Computed values

| crystal | symmetry | system | method | remark | VBM depth below vacuum [eV] |
|---|---|---|---|---|---|
| CaInClBr2 | Cmcm | (100) surface, 8.5 Å film | SOGGA | - | 5.6 |
| Cs2TiF6 | Fm-3m | (110) surface, 6.4 Å film | optB88-vdW | - | 8.3 |
| Li2BaSrBi2 (11-20) | #164 | film thickness 7.4 Å | DFT-LDA | - | 3.3 |
| Ni2PtF8 (001) | #12 | film thickness 8.3 Å | HISS | not the ground state | 10.0 |
| Bi2O2S | Pnnm | (100) surface, 5.7 Å film | r2SCAN meta-GGA | - | 5.4 |
| rubidium hexaiodopalladate(IV) | #87 | (101)-oriented surface, film thickness 6.3 Å | mTASK | - | 5.9 |
| Zr2TiO6 | P42/mnm | (100) surface, 9.5 Å film | HISS+SOC | - | 9.3 |
| Fr2SnI4 (100) | #139 | film thickness 9.2 Å | HSE06 hybrid DFT | - | 5.0 |
| zinc tungsten oxide (010) | #14 | film thickness 7.0 Å | GAM | - | 7.1 |
| chalcopyrite CuBSe2 (110) | - | film thickness 7.4 Å | r²SCAN+D3(BJ)-ATM | - | 5.2 |
| Sr4CaS5 (100) | #139 | film thickness 8.4 Å | HSE06 hybrid DFT | - | 4.8 |
| InAlS3 | - | selenium at the sulfur position (SeS) (site 1 of 3) in a sheet, sublattice concentration 1/24 | DFT (PBEsol) | - | 6.8 |
| AcHO2 (100) | #11 | film thickness 8.7 Å | DFT-LDA | - | 4.7 |
| yttrium zirconate (010) | #12 | film thickness 14.1 Å | r2SCAN meta-GGA | - | 5.9 |
| RbNa2NiO2 (100) | #139 | film thickness 4.6 Å | r2SCAN meta-GGA | - | 1.7 |
| Na2ZnPH (100) | #11 | film thickness 17.9 Å | HSE06 hybrid DFT | - | 2.5 |
| Ga4Al2AsSb5 | C2 | (100) surface, 6.4 Å film | HSE12s | - | 5.2 |
| Cs2HfCl4Br2 (110) | #12 | film thickness 12.7 Å | TM | - | 6.1 |
| PbAt2 | #166 | 2D sheet, thickness of 3 layers | DFT-LDA | - | 6.0 |
| HfS2Cl2 | #12 | 2D sheet, thickness of 2 layers | HSE06+D3 | - | 6.7 |
| scheelite-type yttrium vanadate (101) | #88 | film thickness 9.1 Å | N12 | - | 5.9 |
| BaNiO2 | Cmcm | (100) surface, 11.3 Å film | r²SCAN+rVV10 | - | 2.9 |
| SnGe2 (001) | #141 | 18.0 Å layer with hydrogen surface passivation | HSE06 hybrid DFT | - | 4.6 |
| BaAgI3 (001) | #12 | film thickness 20.3 Å | r²SCAN+D4 | - | 5.5 |
| Zr2TiPdTe8 | - | 2D sheet | r2SCAN meta-GGA | - | 4.8 |
| BeCN2 (100) | #119 | film thickness 5.9 Å | HISS | - | 7.3 |
| CaMg2AsSb (11-20) | #156 | film thickness 6.7 Å | MS-PBEl | - | 4.4 |
| FrCuO (100) | #63 | film thickness 9.1 Å | HISS+SOC | - | 3.4 |
| AlNbCN (11-20) | #156 | film thickness 6.4 Å | DFT (PBEsol) | - | 3.9 |
| Li2Cu2TiS4 | I-42m | (001) surface, 5.6 Å film | HSE06 hybrid DFT | - | 4.9 |
| K2NaI3 (100) | #71 | film thickness 9.5 Å | HSE06 hybrid DFT | - | 6.1 |
| PdPbF6 (11-20) | #166 | film thickness 3.7 Å | HSE12s | - | 9.9 |